First-principles data

formula & space group & case & functional & remark & result \\
\hline
N on O's site near the interface of amorphous SiO2 on amorphous InGaZnO4 & - & 1.3 Å into the amorphous InGaZnO4 from interface 1, at a site bonded to 1 Ga + 2 In, Fermi level at the VBM of amorphous InGaZnO4, against N2 molecules and O2 molecules & HISS & one site in one model; not converged with the cell's size; not checked against measurements & E^f (q = +1) 3.20 eV \\
bare MgO(100) & - & C atom (in CH3; bonded to 3 H, and to Mg of the surface) of the adsorbed product of the step AlMe3 → AlMe2* + Me*, coverage 0.71 per nm² & r2SCAN on r2SCAN+rVV10 geometries & the product may have lower forms & atoms-in-molecules (AIM) charge on C in the ground state -0.49 e; QTAIM charge of C in the presence of the core hole, including the hole's charge -1.23 e; core-hole-induced increase in the adsorbate's Bader electron count (overestimates CT) 0.15 \\
ordered Hf0.5Zr0.5O2 & Pc, monoclinic & hydrogen-tantalum pair (H(i)–Ta(Hf)), polar orthorhombic phase, alternating Hf/Zr (001) layers, charge state +1, S = 1/2, approximately C1 symmetry & DD-PBE0 on HSE06 geometries & this charge is never the stable one & net spin magnetization summed over all H sites 0.02 electrons; net spin magnetization summed over all Hf sites 0.02 electrons; net spin magnetization summed over all O sites 0.22 electrons; net spin magnetization summed over all Ta sites 0.67 electrons; net spin magnetization summed over all Zr sites 0.07 electrons \\
hydroxylated α-Al2O3(0001), with 15.3 bridging OH per nm² & - & reaction O-H* + GeCl4 → O-GeCl3* + HCl (first ligand exchange), 1.37 nm² cell & RPBE//r2SCAN+rVV10 & r2SCAN+rVV10 missed its lab check on barriers & largest minimum-to-saddle energy rise 1.07 eV; TS energy relative to isolated reactants 1.30 eV; overall Ea (max. rise from any state to a later state, incl. desorption) 1.30 eV \\